DFT results

[hybrid DFT (HSE06)] Cr2 K2 O7 [C2/c], neutral O-site vacancy (V(O)) (site 4 of 4), 44-atom cell, from the pure elements: energy of formation = 2.1 eV